Q: What does r2SCAN+rVV10 give for the PtKRbGe (21-30) surface in No. 156?
A: The specific surface energy is 0.4 J/m^2.

Q: What does r2SCAN+rVV10 give for TlKBr2 in No. 166?
A: The density is 4.71 g/cc, the energy relative to competing phases is 19 meV per atom and the cohesive energy per atom is 3.01 eV atom⁻¹.